Calculations on the reaction O-MoCl4* + H2O → O-MoCl3(OH)* + HCl (co-reactant's ligand exchange; following O-H* + MoCl5 → O-MoCl4* + HCl; the grafted Mo is bonded to one O of the surface) on α-cristobalite SiO2(101) with 4.9 single Si-OH groups per nm² (cell cross-section 1.63 nm² parallel to the surface) with HSE06-D3(BJ)//r2SCAN+rVV10 with a ωB97M-V cluster correction (remark: r2SCAN+rVV10 missed its lab check on barriers; a lower path may exist) yield an activation energy from the adsorbed state of 1.07 eV, a ΔE_TS with reactants at infinite separation as reference of 0.07 eV, an activation energy of the reverse reaction starting from the adsorbed products of 0.35 eV and an overall activation energy, largest rise from any state to a later one, with desorption included of 1.14 eV.
With scalar-relativistic r2SCAN, we obtain for the Ar–Sb pair (neutral atoms, isolated) (energetically lowest electronic state obtained) a HOMO energy at 2 Å of -3.76 eV, a HOMO energy at 2.2 Å of -3.89 eV, a HOMO energy at 2.4 Å of -4.01 eV, a HOMO energy at 2.6 Å of -4.43 eV, a HOMO energy at 2.8 Å of -4.88 eV and a HOMO energy at 3 Å of -5.21 eV.
With HSE06 ΔSCF on r2SCAN geometries, we obtain for a Ga atom (neighbours O at 1.82, 1.86, 1.87 and 1.89 Å; nearest metal In at 2.96 Å; 2.83 Å from the defect) at interstitial H (charge +1; as a hydroxyl; nearest metals In at 2.6 Å, In at 2.6 Å, Ga at 2.8 Å, Zn at 3.4 Å and In at 3.5 Å) in amorphous InGaZnO4 of low density (4.75 g/cm³) (remark: not checked against measurements; a learned potential made the glass; without the cell's charged background, about 0.2 eV higher per unit of positive charge) a Ga 2p core-level shift (CLS) from the mean Ga binding energy in the pristine film of 0.21 eV.
Calculations on an added aluminum atom in amorphous silicon oxycarbide with 9% C and no H (defect charge +2, E_F at mid-gap, mean over cells (lowest-energy site in each)) with r2SCAN+rVV10 on r2SCAN geometries (remark: not checked against measurements; the glass is a bond-switching model; the glass settled further in some cells) yield a solution energy with bulk aluminum as the reference state of 1.97 eV and a solution energy (atomic Al reference) of -1.77 eV.